Calculated properties

At the DFT (r2SCAN) level, ZrNb3Os (R3m) shows a mean density of states in a window of roughly ±0.2 eV centred on EF of 0.887 states/eV per atom.
At the SevenNet-l3i5 (machine-learned potential) level, RbCo3O6 (C2/m) (-2% (010) biaxial strain) shows an E_strain of 3.058 meV/atom and an average in-plane stress (tensile positive) of -1.781 GPa.
According to GAM, MnCo4Te6 (R-3) (remark: not the ground state) has a mean density of states in a window of roughly ±0.4 eV centred on EF of 0.789 states/eV per atom, a spin polarization near EF of -11.78 % and a maximum site-projected spin moment of 3.314 Bohr magnetons.
At the HSE12+SOC level, Mo4C3 (R-3m) shows a calculated band gap of 0.00 eV.